Computed values

ZnEuSbF(1 0 1) (P4/nmm, tetragonal), 7.7 Å slab by HSE → EA 3.08 eV
Ge3SSeTe(0 1 0) (Cm, monoclinic), 5.9 Å slab by DFT-LDA → EA 4.33 eV
ordered Hf0.5Ti0.5S2 (C2/m, monoclinic), two-dimensional crystal, N = 4 layers by SCAN+rVV10 → EA 5.74 eV
ordered Ga0.5Al0.5P(1 0 0) (C2/m, monoclinic), 19.3 Å slab by HSE12s → EA 3.79 eV
AlGaPSb(0 1 0) (Cm, monoclinic), 10.2 Å slab by r²SCAN → EA 3.88 eV
Cs2SCl4Br2(1 0 1) (I4/mmm, tetragonal), 11.9 Å slab by TASK → EA 3.50 eV
ScSr2O3Cl(1 0 0) (P4/nmm, tetragonal), 4.1 Å slab by r²SCAN → EA 1.65 eV
SrHOI(0 1 0) (Pnma, orthorhombic), 6.3 Å slab by HSE12+SOC → EA 1.63 eV
ZrO2 (C2/m), (010) surface, 7.4 Å film by vdW-DF3-opt1 → EA 2.91 eV [expt.: ZrO2 (phase not stated): electron affinity = 2.07 eV]
CdInAsS (R3m), (11-20) surface, 6.3 Å film by DFT-LDA → EA 4.49 eV
MgZnS2 (I-42d), (110) surface, 9.8 Å film by BLYP → EA 2.78 eV
SrCO3(0 1 0) (P21/m, monoclinic), 5.1 Å slab by TPSS → EA 1.86 eV